Computed values

Compound	Space group	Case	Theory	Barrier for electrons from GaAs by HSE06 [eV]	Barrier for holes from GaAs by HSE06 [eV]	Limiting barrier from GaAs by HSE06 at the most stable face [eV]
NiAsO₃	P3̄1m	(0001) facet, against: GaAs	band alignment (HSE06, as a correction to r²SCAN+U)	0.96	1.05	0.96
hafnium germanate	I4₁/amd	(100) facet	band alignment (HSE06, as a correction to r²SCAN)	1.16	3.78	1.16